Simulation summary

| formula | symmetry | theory | remark | energy relative to the Pm-3 ordering [meV atom⁻¹] |
|---|---|---|---|---|
| V6NiP | P-3 | HISS | doubtful: it includes the strain energy of another functional's geometry | 3.770 |
| ordered Cr3Sn0.5Si0.5 | #143 | LDA | doubtful: it includes the strain energy of another functional's geometry | -10.21 |
| GaPdNb6 | #143 | SCAN+rVV10 | doubtful: it includes the strain energy of another functional's geometry | -26.55 |
| SnPtHf6 | #147 | r²SCAN-L | doubtful: it includes the strain energy of another functional's geometry | -29.39 |